Cu2O(SeO4) (space group P4_12_12) by r²SCAN+U+rVV10 -> net magnetization 0.0 μB per atom
K5HfO3N (space group Pbca) by r2SCAN -> E_f -1.6 eV/atom
LiMnMoO4F (space group C2/c) by r2SCAN -> modulus of rigidity 21 GPa, elastic modulus 56 GPa
Sr2YO3 (space group Immm) by r2SCAN -> net magnetization 0.0 μB per atom
NiZrWN4 (space group Pnma) by r2SCAN -> ρ 7.75 g/cm³, cohesive energy of the solid 6.10 eV/atom
B6As (space group Pmna) by r²SCAN+rVV10 -> modulus of rigidity 140 GPa, elastic modulus 327 GPa
silver gold selenide AgAuSe2 (space group P4_2/mmc), (104) face by r2SCAN -> work function 5.1 eV
MgFe2Se4 (space group P222) by r²SCAN+rVV10 -> ρ 4.17 g/cm³, cohesive energy of the solid 3.81 eV/atom
LaMn2Al2 (space group I4/mmm) by r2SCAN -> average volume per atom 21 Å^3/atom
strontium calcium bismuth nitride SrCa2BiN (space group P4/mmm) by r2SCAN -> E_f -1.1 eV/atom
lanthanum palladium germanide La2Pd3Ge (space group R-3m) by the RPA on formation and cohesion (on r²SCAN's orbitals) -> energy of formation from the elements within the RPA -0.76 eV/atom
Te2S6 (space group P21/c), light: 450, lifetime: 1, gap: HSE06, bands: semilocal by a photovoltaic cell's simulation (drift-diffusion, with HSE06's gap and AMSET on r²SCAN's bands) -> PCE under a 450 nm laser 50.7 %, open-circuit voltage under 450 nm laser illumination 1.64 V, Isc per watt of incident laser power at 450 nm 360 mA/W, PV cell fill factor under monochromatic laser light at 450 nm 86 %
YFe3Co2 (space group P6/mmm), (11-22) surface by r2SCAN -> work function 3.8 eV
LiMn2Ga intermetallic (space group F-43m), (111) face by r2SCAN -> surface energy γ 1.3 J/m^2
silver aluminum titanium oxide AgAlTi2O6 (space group C2/m) by r2SCAN -> ρ 4.99 g/cm³, E_compound − E_competing phases 29 meV atom⁻¹, cohesive energy of the solid 6.13 eV/atom
Rb2K2ZrPo4 (space group Pnma) by r²SCAN+rVV10 -> E_f -1.0 eV/atom
chromium osmium oxide CrOsO4 (space group P2_12_12) by r2SCAN -> ρ 8.33 g/cm³, E_compound − E_competing phases 17 meV atom⁻¹, cohesive energy of the solid 5.50 eV/atom
yttrium germanide Y3Ge (space group Pnma) by r2SCAN (remark: the magnetic order is undecided) -> net magnetization 0.3 μB per atom
titanium tungsten fluoride TiWF6 (space group P-1) by r²SCAN+U (remark: the magnetic order is undecided) -> net magnetization 0.0 μB per atom
manganese cobalt silicide Mn3Co3Si2 (space group Pn-3m) by r2SCAN -> ρ 7.50 g/cm³, E_compound − E_competing phases 42 meV atom⁻¹, cohesive energy of the solid 4.55 eV/atom, density of states at the Fermi energy 0.51 per eV per atom
ruthenium oxide Ru2O3 (space group R-3c) by r2SCAN -> bulk modulus B 261 GPa
Na2BaSiO4 (space group I-42m) by a learned potential, harmonic, on a structure that the potential relaxed and DFT didn't -> wavenumber of the lowest-lying q = 0 optical phonon computed with an ML potential (negative for an unstable mode) 133 1/cm, highest Γ-point phonon frequency without LO-TO splitting (machine-learning potential) 868 1/cm, lowest vibrational wavenumber among modes that double the unit cell (machine-learned force field, negative when imaginary) 54 1/cm, wavenumber of the largest imaginary mode from a machine-learned force field (written as negative, 0 if absent) 0 1/cm, maximum phonon frequency (machine-learning potential) 960 1/cm, mean phonon frequency ⟨ω⟩ (MLIP) 362 1/cm
VSb3S6 (space group P2_1/m) by r²SCAN+rVV10 (remark: the magnetic order is undecided) -> net magnetization 0.2 μB per atom
Ba2NiSbO6 (space group R-3m) by r2SCAN -> bulk modulus B 110 GPa